Calculated properties

shorted metal-ferroelectric-metal structure of Pca2_1 ZrO2(001) with Ti-terminated TiN(111) as top and bottom electrodes, 8 cation planes thick, rock-salt TiN strained to fit the film, abrupt single-domain model, polarization counted from cubic fluorite, with 1 O removed for each outermost cation at its top interface, polarized toward the top interface; r²SCAN+rVV10 (remark: not checked against measurements; a band edge is near the Fermi level in r2SCAN+rVV10, so carriers may spill into the film; the film became distorted at an interface); electric field across the film thickness (negative when opposing the polarisation) -4.1 MV/cm
the aqueous cleavage of the Si-N bond of SiF3-NHSiH3 (a cluster model of silicon nitride) by HF, 4 further explicit waters, etchant at 1 mol/L, associative path; DLPNO-CCSD(T)/CBS//B3LYP-D4 plus ωB97M-V/SMD solvation (remark: this method missed its lab check; the change with temperature is unreliable; ωB97M-V's Si-N barriers are far below those from measured etch rates); log10 of the pseudo-first-order Eyring rate constant per bond in s⁻¹ at 80 °C and 1 mol/L etchant 5.9
monoclinic ZrO2 (space group P21/c, monoclinic), Hf_Zr–F_i, charge state -1; DFT-r2SCAN (remark: such values missed their lab check); O 1s binding energy shift relative to defect-free bulk in the initial-state approximation (single atom 3.3 Å from the defect centre) -0.35 eV; initial-state O 1s core-level binding-energy shift relative to the perfect crystal (single atom 3.5 Å from the defect center, lower value of the 2 inequivalent sites at that distance) -0.48 eV; O 1s BE(defective) − BE(pristine), initial state only, single atom, higher-valued of 2 kinds of site at 3.5 Å from the defect centre -0.11 eV; O 1s binding energy shift relative to defect-free bulk in the initial-state approximation (single atom 3.9 Å from the defect centre) -0.12 eV; O 1s binding energy shift relative to defect-free bulk in the initial-state approximation (single atom 4.0 Å from the defect centre) -0.33 eV; O 1s binding energy shift relative to defect-free bulk in the initial-state approximation (single atom 4.9 Å from the defect centre) -0.24 eV
one V atom on a free-standing 1H-MoSe2 sheet with an isolated Mo vacancy; RPBE on r²SCAN+rVV10 geometries (remark: not checked against measurements; leaving the opening costs more); trans-sheet penetration energy barrier measured from the deepest adsorption or binding site 5.88 eV
ZB GaAs, As_Ga–Te_As, charge 0, spin 1/2, about C3v symmetry, nucleus: Ga with 4 As at 2.45 to 2.46 Å, 8.11 Å from the atom with the most spin, mean of 6 alike; DFT-HSE06 (remark: the isotropic part lacks core polarization); ⁶⁹Ga principal hyperfine coupling constant (smallest in magnitude) 50.2 MHz; gallium-69 hyperfine parameter along the principal axis of second-strongest coupling 50.4 MHz; ⁶⁹Ga principal hyperfine coupling constant (largest in magnitude) 53.4 MHz
SiO2/Si3N4 interface, N vacancy (charge 0; spin moment 1 μB; 6.2 Å into the amorphous Si3N4 from the interface; nearest its centre are N at 1.0 Å, Si at 1.9 Å and Si at 2.1 Å) in a stack; PBEsol on HSE06 geometries (remark: atoms' shifts narrowly missed their lab check; one small model of the interface); defect-induced Si 2p BE shift in the initial-state approximation (one atom, 2.9 Å from the defect center) -0.02 eV; defect-induced N 1s BE shift in the initial-state approximation (one atom, 3.0 Å from the defect center) 0.17 eV; defect-induced N 1s BE shift in the initial-state approximation (one atom, 3.1 Å from the defect center) 0.10 eV; defect-induced ΔE_B(N 1s) (initial state, one atom 3.2 Å from the defect center, lower of 2 distinct values there) -0.40 eV; defect-induced chemical shift of the nitrogen 1s binding energy (initial state, one atom, higher-valued of 2 environments at 3.2 Å from the defect centre) -0.30 eV; defect-induced ΔE_B(N 1s) (initial state, one atom 3.3 Å from the defect center, lower of 2 distinct values there) -0.13 eV
N(CH3)3 adsorbed on Al-terminated Ni2Al3(10-11); detailed balance with unit sticking on optB88-vdW//rev-vdW-DF2 (remark: the same calculation in rev-vdW-DF2 missed its lab check on binding energies); log10(k_des/s⁻¹) at 200 °C 5.6; log10(k_des/s⁻¹) at 300 °C 7.5; log10(k_des/s⁻¹) at 400 °C 8.8
Al(C2H5)3(ads) → Al(C2H5)2(ads) + C2H5(ads) on θ-CuAl2(001) (Al-terminated, I precoverage 6.2 nm⁻²), supercell area of 1.46 nm²; harmonic transition-state theory on RPBE//rev-vdW-DF2 (remark: may be too fast, as any rise to the separated fragments isn't counted; the reactant is unbound in this method, so this means little); log10 k_f(200 °C) in s⁻¹ -9.7; log10 k_f(300 °C) in s⁻¹ -6.2; log10 k_f(400 °C) in s⁻¹ -3.7
Si(100)-(2×1), with one Cl on each dimer atom, etch step (*Si)2(*SiCl)GeCl + Cl(g) → (*Si)(*SiCl)GeCl2 + *Si• (Cl• breaking the Ge-Si back bond, from the Ge side; Ge in place of the reacting Si atom), 1.18 nm² cell; r²SCAN+rVV10 (remark: this method missed its lab check on barriers; no saddle was found; semilocal DFT tends to lower or remove radicals' barriers; the barrier from the intact adsorbed state is unknown); activation barrier relative to the initial state 0.00 eV
amorphous Al2O3 with 7.2 OH per nm², N atom (in a molecule with no bond to the surface; bonded to 2 C and Si; accepting an H bond from O) of intact adsorbed SiH3(NiPr2), coverage 0.90 per nm²; PBEsol ΔSCF on r²SCAN+rVV10 geometries (remark: not checked against measurements; one small patch, and a learned potential made the glass; the surface is metastable, as it has a lower form); N 1s core-electron binding energy shift (ΔCEBE) relative to N attached to 2 C and Si in an isolated SiH3(NiPr2) molecule -0.03 eV
(2×2)-O_fcc/Ir(111) at θ_O = 0.25, C atom (bonded to H and 2 C, and to Ir of the surface; one of 4 alike) of intact adsorbed aniline, at a coverage of 0.98/nm²; RPBE ΔSCF on r²SCAN+rVV10 geometries (remark: not checked against measurements; a bond of the surface opens); core-level C 1s binding-energy shift (relative to C bonded to H and 2 C in gaseous aniline, a mean over 4 such atoms, after adding the adsorbate-free surface's work function) 0.07 eV
NH3 coadsorbed with acac on Mo(321) (acac preadsorbed at 1.8 nm⁻²), 1.67 nm² cell, acac: acetylacetonate; optB88-vdW//rev-vdW-DF2 (remark: the same calculation in rev-vdW-DF2 missed its lab check on clean surfaces; the layer has a lower arrangement that the search missed; the clean surface's cell may differ in width); ΔΔE_ads vs. clean surface (positive = weaker binding) 0.01 eV
amorphous oxide of Ga and Zn in the atomic ratio 1:2, O atom (bonded to 2 Ga and 2 Zn at 1.83 to 2.15 Å), undefected host, quenched structure no. 5; LAK on r²SCAN geometries (remark: such values missed their lab check; a learned potential made the glass); ¹⁷O quadrupolar coupling constant C_Q 2.53 MHz
transition state for the insertion reaction CuI + SiF2 → Cu(SiF2I) in the gas phase, singlet PES; ωB97X-D3(BJ); length of the breaking Cu–I bond 2.87 Å; order of the breaking copper-iodine bond from Mayer analysis 0.26; d(Cu–Si) of the forming bond 2.20 Å; Mayer bond index for the forming Cu-Si bond 0.99; d(Si–I) of the forming bond 2.56 Å; Mayer bond index for the forming Si-I bond 0.90
O_i near the a-HfO2/a-Al2O3 interface, depth 1.8 Å in a-HfO2 from interface 1, q = +2: 2 Al and 1 O neighbours, q = -2: 4 Al neighbours, E_F = E_VBM(a-HfO2), referenced to gas-phase O2; DFT-HSE06 (remark: one site in one model; its depth differs with its charge; not checked against measurements); ΔH_f (q = +1) 0.36 eV
α-cristobalite SiO2(101) with 4.9 single silanols per nm², C atom (in a molecule with no bond to the surface; bonded to 3 H and N; one of 2 alike) of intact adsorbed Me2NNH2, coverage 0.61 per nm²; r²SCAN ΔSCF on r²SCAN+rVV10 geometries (remark: not checked against measurements); core-level C 1s binding-energy shift (relative to C bonded to 3 H and N in gaseous Me2NNH2, a mean over 2 such atoms) 0.56 eV; initial-state part of the C 1s shift (relative to C bonded to 3 H and N in gaseous Me2NNH2, a mean over 2 such atoms) 1.19 eV; final-state (screening) part of the C 1s shift (relative to C bonded to 3 H and N in gaseous Me2NNH2, a mean over 2 such atoms) -0.63 eV
cleavage of the Si-H bond of Si(OSiH3)2(SiH3)-H by H2O with H3PO4 assistance in water (model of the native oxide of Si), 3 added explicit waters, c(etchant) = 1 mol/L, along the associative path; ωB97M-V/SMD//B3LYP-D4 (remark: this method missed its lab check); gas-phase electronic contribution to the activation free energy at 25 °C -2.6 kJ/mol; solvation contribution to the Gibbs free energy of activation (implicit solvent, 25 °C) 42.3 kJ/mol; ZPE correction to the activation free energy at 25 °C -2.5 kJ/mol; thermal enthalpy component of the free energy barrier at 25 °C -5.2 kJ/mol; entropic barrier −TΔS‡ at 25 °C 71.0 kJ/mol
SiH2I2* → SiH2I* + I* on Si-terminated IrSi(011) (b < a < c) with 5.1 F nm⁻² preadsorbed, supercell area of 1.57 nm²; harmonic transition-state theory on rev-vdW-DF2 (remark: this method missed its lab check on clean surfaces' barriers; a bond is so stretched that an adsorbate may be little more than its pieces; an adsorbed state may be short-lived); log10 of the backward rate constant in site⁻¹ s⁻¹ at 300 °C and unit coverages -8.9
amorphous oxide of Ga and Zn in the atomic ratio 2:1, O atom (neighbours Ga at 1.83 Å (which has 4 O), Ga at 1.85 Å (4 O), Zn at 1.97 Å (4 O); 3.06 Å from the defect) at an O vacancy (charge +2; the missing O was bonded to 3 Ga; nearest metals Ga at 2.7 Å, Ga at 2.7 Å, Ga at 3.3 Å, Zn at 3.3 Å and Ga at 3.3 Å), 1 eV broadening, energies calibrated against the measured ZnO peak; LAK with a full core hole on r²SCAN geometries (remark: such values missed their lab check; a learned potential made the glass); onset energy of the oxygen K-edge NEXAFS spectrum at the 0.25 Mb level 532.62 eV; center of gravity of the O K-edge absorption from 528 to 548 eV 538.70 eV; location of the 1st of 3 maxima in the O K-edge absorption cross-section 534.2 eV; absorption peak position E_peak at the O K edge (peak 2 of 3) 542.4 eV; O K-edge XANES peak position (peak 3 of 3) 545.2 eV
α-GaN, Fe_Ga–P_N, ground-state configuration in each charge state; DFT-HSE06 (remark: not checked against measurements); ΔE_form at ε_vol = -1.5% (hydrostatic), q = +1, E_F at VBM 246 meV; ΔE_form at ε_vol = +1.5% (hydrostatic), q = +1, E_F at VBM -241 meV; change in defect formation energy at -2% biaxial strain in the (001) plane for charge state +1, with the Fermi level at the VBM 766 meV; change in defect formation energy at +2% biaxial strain in the (001) plane for charge state +1, with the Fermi level at the VBM -594 meV; E_form(ε = -1%) − E_form(ε = 0), uniaxial σ ∥ [100], q = +1, E_F = E_V, lowest-energy orientation 163 meV; E_form(ε = +1%) − E_form(ε = 0), uniaxial σ ∥ [100], q = +1, E_F = E_V, lowest-energy orientation -92 meV
gaseous SeCl(NiPr2)⁻, doublet, in loosely held pieces, anion of: chloro(diisopropylamido)selenium; ωB97X-D3(BJ); zero point energy (ZPE) 5.362 eV
(10-10) surface of AlN with one NH2 group bound to each outermost aluminum atom and one hydrogen atom to each outermost nitrogen atom, Mg atom (in C5H5Mg; bonded to 3 C, and to 2 N of the surface) of the adsorbed product of the step N-H* + MgCp2 → N-Mg(C5H5)* + CpH, at a coverage of 1.08/nm²; HSE06 ΔSCF on r²SCAN+rVV10 geometries (remark: not checked against measurements; the product may have lower forms); Mg 2p3/2 core-level binding-energy shift relative to Mg with 10 C neighbours in gaseous bis(cyclopentadienyl)magnesium -1.66 eV
amorphous oxide of In and Ga in the atomic ratio 1:2, Ga atom (bonded to 6 O; 3.71 Å from the defect) at an O vacancy holding two H (charge +2; as one H on metal and a hydroxyl; the missing O was bonded to 2 In and 1 Ga; nearest metals Ga at 1.9 Å, In at 2.7 Å, Ga at 3.0 Å, Ga at 3.2 Å and In at 3.4 Å); HSE06 on r²SCAN geometries (remark: such values missed their lab check; a learned potential made the glass); ⁷¹Ga quadrupolar coupling constant C_Q 16.7 MHz
interstitial Au in amorphous Si2N2O, charge state 0, averaged over the lowest-energy site in each cell; HSE06 on r²SCAN geometries (remark: not checked against measurements; a learned potential made the glass; charge or spin leaves the guest in some cells); solution energy relative to an isolated Au atom -0.20 eV
reaction Al(CH3)* → Al* + CH3* on Al/Ir-terminated IrAl(110) precovered with 9.8 Al per nm², supercell area of 1.02 nm²; rev-vdW-DF2 (remark: this method missed its lab check on clean surfaces' barriers; the search may have missed a lower arrangement of the layer); reverse activation energy relative to the separately adsorbed products 0.69 eV; transition-state destabilization relative to the clean surface, both energies referenced to the gas (positive = less stable) -0.21 eV
H-terminated Si0.5Ge0.5(100)-(2×1) (one H per dimer atom), C atom (in C4H10AlO; bonded to 3 H and Al) of the adsorbed product of the step Si-H* + AlMe2(OiPr) → Si-AlMe(OiPr)* + CH4, at a coverage of 0.82/nm²; r²SCAN on r²SCAN+rVV10 geometries (remark: one random arrangement of the alloy; the product may have lower forms); Q_Bader of C (ground state) -0.77 e; Bader charge of C with the core hole (hole charge included) -1.37 e; change in adsorbate Bader electron population from the ground state to the core-hole state (overestimates electron transfer) 0.25
HfAu3 (space group Pmmn, orthorhombic), axes labelled so that a is shorter than b; TASK (remark: not checked against measurements); ballistic-limit conductance per cross-sectional area, current crossing the (001) plane 0.377 ×10¹⁵ S/m²; ballistic-limit conductance per cross-sectional area, current crossing the (100) plane 0.506 ×10¹⁵ S/m²; ballistic-limit conductance per cross-sectional area, current crossing the (010) plane 0.699 ×10¹⁵ S/m²; ballistic-limit conductance per cross-sectional area, current crossing the (110) plane 0.565 ×10¹⁵ S/m²; ballistic-limit conductance per cross-sectional area, current crossing the (101) plane 0.474 ×10¹⁵ S/m²; ballistic-limit conductance per cross-sectional area, current crossing the (011) plane 0.550 ×10¹⁵ S/m²
dissociation step O2(a) → 2 O(a) over Ru(0001) with an adlayer of 9.8 CO per nm², supercell area of 1.02 nm²; rev-vdW-DF2 (remark: not checked against measurements); reaction energy with each species adsorbed separately -3.24 eV
rhombohedral Sb2Te3 (space group R-3m, rhombohedral), Ni_i, chemical potentials referenced to the elemental phases; rev-vdW-DF2 with HSE06 band edges (remark: an unsure finite-size correction; a lower state may be missing; not checked against measurements); defect formation energy at mid-gap 0.60 eV; thermodynamically stable charge state at E_F = E_VBM + E_g/2 0.00 e
amorphous oxide of In and Zn in the atomic ratio 5:1, In atom (bonded to 5 O; to 6 O without the defect; 3.92 Å from the defect) at an O vacancy holding one H (charge -1; as H on metal; the missing O was bonded to 4 In; nearest metals In at 1.9 Å, In at 2.0 Å, In at 2.3 Å, In at 2.9 Å and Zn at 3.7 Å); HSE06 on r²SCAN geometries (remark: such values missed their lab check, which had only other elements; a learned potential made the glass; it may ionize in a larger cell; metals trap two of the electrons, and in HSE06 such forms are almost never as stable as charge +1); nuclear quadrupole interaction constant C_Q(¹¹⁵In) -301 MHz
aqueous oxidation of the Ge-Si bond of Ge(OH)2-Si on an edge of a ten-atom cage cut from silicon and capped with H, as on a (100) face, with Si elsewhere (a cluster model of SiGe) by peracetic acid, 3 extra explicit H2O, [etchant] = 1 M, multistep oxidation pathway; LC-ωPBE-D3(BJ)/SMD//B3LYP-D4 (remark: this method missed its lab check); relative Gibbs energy of the pre-reactive complex (25 °C, separated reactants as zero) 8.6 kJ/mol; G(TS1) − G(separated reactants) for Si–O formation at 25 °C 94.7 kJ/mol; ΔG of the pre-cleavage intermediate measured from the separated reactants at 25 °C 85.5 kJ/mol; Gibbs energy of the second transition state relative to the separated reactants (Ge-O forms, Ge-Si breaks and O-O breaks, 25 °C) 101.0 kJ/mol; Gibbs free energy change from the separated reactants to the product complex at 25 °C -425.3 kJ/mol
zinc-blende GaP, Hf_Ga, charge +1, atom: P with 3 Ga at 2.39 Å and 1 Hf at 2.49 Å, 2.5 Å from the defect; r²SCAN ΔSCF (remark: such values missed their lab check, which had only other elements; one k-point can split like atoms by about 0.3 eV); P 2p core-electron binding energy shift (ΔCEBE) relative to the pristine lattice 0.15 eV; initial-state P 2p binding-energy shift with respect to the pristine crystal 0.08 eV; final-state contribution to the P 2p core-level shift relative to the perfect crystal 0.07 eV